First-principles data

We ran HSE12 on tin(II) sulfide (SnS) in No. 221 and found that its electronic density of states near the Fermi level (within about 0.2 eV) is 0.326 states/eV per atom and its average band velocity magnitude at E_F is 6.906 10⁵ m/s.
We ran BEEF-vdW on AgAuBi₈ in No. 21 and found that its formation enthalpy is 0.07 eV/atom.
We ran HSE06+D3 on Ga₅Al₃TeSe₇ in No. 156 (-1.5% biaxial strain parallel to (0001)) and found that its lattice strain perpendicular to the (0001) planes is 0.758 %.
We ran GAM on Pd₆In₂SnSb in No. 187 and found that its volume per atom is 20.0 Å³ per atom.
When Ir₃Pt₂Al₅ in No. 123 (+2% biaxial strain parallel to (001)) is calculated with MACE-MPA-0 (machine-learned potential), the volume per atom is 14.2 Å³ per atom.
We ran HSE06 on 87R-silicon carbide in No. 160 (-1.2% biaxial strain parallel to (112̄0)) and found that its computed smallest valence-to-conduction band gap at the same k-point is 4.090 eV, its strain energy is 5.445 meV atom⁻¹ and its mean in-plane stress σ_∥ (positive = tensile) is -7.167 GPa. Experimentally, unstrained SiC (cubic, F-43m) has a smallest direct gap of 6.0 eV (300 K).
We ran PBEsol on TaWCo₆ in No. 25 (+1% biaxial strain parallel to (001)) and found that its magnetic moment is 0.32 μB per atom.
When Cu6SbSn in P-6m2 is calculated with r2SCAN, the volume per atom is 14.3 Å³ per atom.
We ran r2SCAN on LaCu₂O₄ in No. 88 and found that its volume per atom is 12.0 Å³ per atom.
When MgZrPd2 in P4/mmm is calculated with TM, the formation enthalpy is -0.60 eV/atom.
When Mg₂SiSe₄ in No. 164 is calculated with MACE-MPA-0 (machine-learned potential), the volume per atom is 24.3 Å³ per atom.
We ran MACE-MPA-0 (machine-learned potential) on Zn₃Al₃Si₂TaO₁₄ in No. 150 and found that its lowest optical phonon frequency at Γ (imaginary shown as negative) is -106.2 cm^-1.
When Ti₃TaCo₄Al₄ in No. 25 (+0.5% biaxial strain parallel to (001)) is calculated with OFR2, the electronic density of states near the Fermi level (within about 0.4 eV) is 0.998 states/eV per atom.
We ran HSEsol on Ru₃CoAl₄ in No. 139 (+1.5% biaxial strain parallel to (110)) and found that its computed band-gap energy is 0.00 eV.
When SnSi₃O₈ in No. 5 (+3% biaxial strain parallel to (001)) is calculated with MACE-MPA-0+D3(BJ) (machine-learned potential) (remark: doubtful: the cell's symmetry or starting geometry may have kept it from a lower structure), the strain energy is 2.838 meV atom⁻¹.
When Cu4CdHgI8 in Amm2 is calculated with SCAN+rVV10 (remark: doubtful: it includes the strain energy of another functional's geometry), the formation enthalpy is -0.48 eV/atom.
When HfPtSe4 in C2/m is calculated with GAM (remark: doubtful: it includes the strain energy of another functional's geometry), the formation enthalpy is -0.40 eV/atom.
When V₂WO₈ in No. 1 is calculated with rMGGAC, the energy at which optical absorption first reaches 10 per micrometre is 3.394 eV, the reflectance (589 nm) is 19.85 %, the real refractive index (589 nm) is 2.607, the k at 589 nm is 0.003, the real refractive index (193 nm) is 1.698 and the k at 193 nm is 1.512.
When iron arsenide (FeAs) in No. 109 is calculated with N12-SX, the magnetic moment is 0.99 μB per atom.
We ran rVV10 on CdNi₅ in No. 65 (remark: without LO-TO splitting) and found that its top zone-centre optical mode is 253 cm^-1.
When Sr₂In₆Sn in No. 164 is calculated with WC (remark: doubtful), the electronic density of states near the Fermi level (within about 0.2 eV) is 0.476 states/eV per atom.
When PtAgCuAl in No. 47 is calculated with EAM (force field) (remark: doubtful: it relaxed to a cell whose proportions differ from the given one's by over 8%), the volume per atom is 14.6 Å³ per atom.
When CuAl2-type iron digermanide ([001] axis strained uniaxially by -0.75%) is calculated with WC, the magnetic moment is 0.39 μB per atom.
We ran LDA on Ti₂N₂Se in No. 194 and found that its electronic density of states near the Fermi level (within about 0.2 eV) is 0.114 states/eV per atom.